Computed values

crystal; case; functional; remark; apparent activation barrier, referenced to the gas-phase reactant [eV]
reaction N2H4* → 2 NH2* on Mo(321) precovered with 1.2 PhEt per nm²; 1.67 nm² cell, PhEt: ethylbenzene; r2SCAN+rVV10//rev-vdW-DF2; "the same calculation in rev-vdW-DF2 missed its lab check on clean surfaces' barriers; any barrier to entering the layer is left out"; -1.65
the reaction Ru(acac)3* → Ru(acac)2* + acac* on Ru(0001) precovered with 5.7 CO per nm²; 1.59 nm² cell, acac: acetylacetonate; rev-vdW-DF2; "this method missed its lab check on clean surfaces' barriers; the path may rise further; any barrier to entering the layer is left out; only an estimate, as no saddle converged"; -2.30
the reaction (CH3)2NNH2* → CH3N(CH2)NH2* + H* on Rh(111) precovered with 6.0 Cl per nm²; 1.01 nm² cell; r2SCAN+rVV10//rev-vdW-DF2; "the same calculation in rev-vdW-DF2 missed its lab check on clean surfaces' barriers; any barrier to entering the layer is left out; the slab's lower magnetic state isn't used"; -1.15